Calculated properties

Within rev-vdW-DF2, the band of the Si-O stretch of OH bonded to Si (mixed with the bend of OH bonded to Si; motion of the slab's own bonds; 6 modes per cell) at the reacting site before the step O-H* + SiMe2(NMe2)2 → O-SiMe(NMe2)2* + CH4 on hydroxylated α-cristobalite SiO₂(101) (single silanols, 4.9 OH/nm²) (lateral cell size 1.6 nm²) (remark: not checked against measurements) is found to have an out-of-plane IR intensity per cell of 400 km/mol.
Within rev-vdW-DF2, the band of the Ge-B stretch of BH2 bonded to Ge and Si (mixed with the wag of BH2 bonded to Ge and Si; bend of SiH bonded to B and two Si; the higher in wavenumber of 2 such; one mode per cell) at the reacting site after the step BH3(g) → BH2* + H* (at the two atoms of one dimer (bare Si and bare Ge)) on Si(001)-2×1 with all other surface sites capped by H (lateral cell size 2.4 nm²) (remark: not checked against measurements; other bonds also changed, which the equation doesn't show; the product may have lower forms) is found to have an out-of-plane IR intensity per cell of 0.5 km/mol.
The band of the Si-H stretch of SiH2 bonded to two O (the lower in wavenumber of 2 such; one mode per cell) at the reacting site after the step O-H* + O-SiH3* → (O)2SiH2* + H2 (earlier: SiH3(NiPr2) binds at O-H and loses NiPr2 as HNiPr2) on InGaZnO₄ (amorphous, surface OH: 6.9 nm⁻²) (lateral cell size 1.2 nm²) was studied in r²SCAN+rVV10 (remark: not checked against measurements; one small patch, and a learned potential made the glass; the product may have lower forms), where its out-of-plane IR intensity per cell equals 14 km/mol.
The band of the Ge-S stretch of SH bonded to Ge (3 modes per cell) at the reacting site before the step S-H* + Hf(NMe2)4 → S-Hf(NMe2)3* + HNMe2 on (SH + H)/Ge(100)-(2×1) with one pair on every dimer and all pairs oriented alike along the row (lateral cell size 1.3 nm²) was studied in r²SCAN+rVV10 (remark: not checked against measurements), where its out-of-plane IR intensity per cell equals 16 km/mol.
The band of the N-H stretch of weakly hydrogen-bonded NH bonded to two Si (one mode per cell) at the reacting site after the step N-H* + SiCl4 → N-SiCl3* + HCl on (0001)-oriented β-Si₃N₄ with 6.0 NH₂ and 6.0 NH surface species per nm² (lateral cell size 1.5 nm²) was studied in DFT-PBEsol (remark: not checked against measurements; the product may have lower forms; rough, from few k-points), where its absolute IR intensity A per cell (E ∥ surface, both directions summed) equals 110 km/mol.
The band of the rock of CH3 bonded to In (the higher in wavenumber of 2 such; one mode per cell) at the reacting site after the step InMe3 → InMe2* + Me* on clean Ru(0001) surface (lateral cell size 1.0 nm²) was studied in DFT-PBEsol (remark: not checked against measurements; the product may have lower forms), where its out-of-plane IR intensity per cell equals 22 km/mol.
Within rev-vdW-DF2, the band of the skeletal bend at C bonded to Mo and O (mixed with the skeletal bend at Mo bonded to three Al and five C; the 4th highest in wavenumber of 4 such; one mode per cell) at the reacting site after the step Mo(CO)6 → Mo(CO)5* + CO* on clean Al(111) surface (lateral cell size 1.1 nm²) (remark: not checked against measurements; the product may have lower forms) is found to have an out-of-plane IR intensity per cell of 0.0 km/mol.
The band of the skeletal bend at C bonded to C and three F (mixed with the antisymmetric C-F stretch of CF bonded to C and two F; skeletal bend at C bonded to C and two O; the 2nd highest in wavenumber of 4 such; one mode per cell) at the reacting site after the step OH* + CF3COOH → O2CCF3* + H2O on hydroxylated (1̄11) surface of monoclinic HfO₂ with 2.3 terminal OH/nm² and 2.3 bridging OH/nm² (lateral cell size 1.3 nm²) was studied in r²SCAN+rVV10 (remark: not checked against measurements; the product may have lower forms), where its out-of-plane IR intensity per cell equals 0.5 km/mol.